SrCo(TeO3)2 in P21/c
functional: r2SCAN+U
atomic volume: 14.5 Å³/atom